DFT results

When Ga₄Mn (Im-3m) (-1% (001) biaxial strain) is calculated with PET-OMat-S (machine-learned potential), the highest zone-center phonon frequency of the computed cell is 321.1 cm-1, the ΔE vs. the undeformed cell is 1.886 meV/atom and the average in-plane stress (tensile positive) is -1.688 GPa.

We ran PBEsol on Ge₃PbSi₃Sn (Pm) (-1% (001) biaxial strain) and found that its lowest zone-center optical phonon frequency (negative if imaginary) is 36.53 cm-1.

We ran LDA on BaCu₂NSi₂ (Fmmm) and found that its density of electronic states g(E) within roughly 0.4 eV on either side of the Fermi level is 0.322 states/eV per atom.

We ran SOGGA11 on Pt₂ScSi₂ (C2/m) and found that its calculated band gap is 0.00 eV.

We ran SevenNet-0 (machine-learned potential) on LaIrGe3 (I4mm) and found that its lowest zone-center optical phonon frequency (negative if imaginary) is 55.88 cm-1.

When L12 Co₃Ti ((110) plane strained biaxially by +2.4%, remaining dimensions unchanged) is calculated with MEAM (force field), the ΔE vs. the undeformed cell is 17.64 meV/atom and the average in-plane stress (tensile positive) is 9.503 GPa.

We ran optB86b-vdW on AuBa₂Si (R3m) and found that its calculated band gap is 0.00 eV.

When Mo₂NZr (Cmmm) is calculated with r²SCAN, the density of electronic states g(E) within roughly 0.2 eV on either side of the Fermi level is 0.786 states/eV per atom and the mean Fermi velocity ⟨v_F⟩ is 3.381 10⁵ m/s.

When BeCd₄MgSe₅Te (Cm) is calculated with PBEsol (remark: doubtful), the low-frequency dielectric constant is 10.3.

When Br₆GeK₂Pb (R3) is calculated with PET-MAD-S 1.6 (machine-learned potential) (remark: without LO-TO splitting), the highest-frequency Γ mode without LO–TO splitting is 161 cm-1.

When diiron silicide (P-3m1) (strained +0.75% in shear between [0001] and [11-20]) is calculated with HSE12s, the density of electronic states g(E) within roughly 0.2 eV on either side of the Fermi level is 0.304 states/eV per atom, the spin polarization near the Fermi level is -21.35 %, the max. atomic spin moment m_s is 3.295 μ_B, the ΔE vs. the undeformed cell is -26.15 meV/atom and the shearing stress (τ) is 0.071 GPa.

We ran LDA on N₆Nb₄TaTi (P-6m2) and found that its density of electronic states g(E) within roughly 0.4 eV on either side of the Fermi level is 0.286 states/eV per atom.